First-principles data

HSE12s predicts that Cu₂Ge₃Sr₃(010) in #63 (11.4 Å thick) has a calculated band-gap energy of 0.0 eV. DFT-PBEsol predicts that Ir₂Sn in #62 has a calculated band-gap energy of 0.0 eV.